{"compound": "SnGeSi₃", "space_group": "C2/m, No. 12", "system": "neutral missing Si atom (v_Si) (next to 1 Ge and 3 Sn), 30-atom cell, μi = μi(pure element)", "method": "r2SCAN", "remark": "doubtful: it includes the strain energy of another functional's geometry", "formation energy [eV]": 1.34}
{"compound": "Ga4B2As5Sb", "space_group": "P3m1", "system": "neutral As vacancy (site 1 of 5), 36-atom cell, from the pure elements", "method": "MS-PBEl", "remark": "doubtful: it includes the strain energy of another functional's geometry", "formation energy [eV]": 3.78}
{"compound": "Ca2Pt3CuGa4", "space_group": "P-4m2", "system": "neutral Ga-on-Pt antisite (4-fold site), 30-atom cell, from the pure elements", "method": "r2SCAN", "formation energy [eV]": 1.04}
{"compound": "V₅W₁₁", "space_group": "P4/mmm, No. 123", "system": "neutral missing W atom (Va_W) (site 1 of 4), W-rich limit, 32-atom supercell", "method": "r2SCAN", "formation energy [eV]": 4.43}